Calculated properties

Within r2SCAN, Ti on the Si site at the (114)[1-10] symmetric tilt grain boundary in C11b MoSi2 (solute on the Si site 2.6 Å away from the interface plane, boundary area of 0.81 nm² per solute atom) (remark: not checked against measurements) is found to have a segregation energy from a substitutional site in bulk MoSi2 (negative if bound) of -0.42 eV.